Simulation summary

1. Si2N2O (space group Cmc21), (010) surface, 8.3 Å film: GGA-PBE EA 3.55 eV
2. In3AsSb2 (0 1 0) surface (space group Imm2), 20.7 Å slab: GGA-PBE EA 4.50 eV